Calculated properties

crystal, space group, functional, D(E) averaged from about 0.4 eV below to about 0.4 eV above EF [states/eV per atom]
BaSn2Ge2, "I4/mmm, no. 139", rev-vdW-DF2, 0.379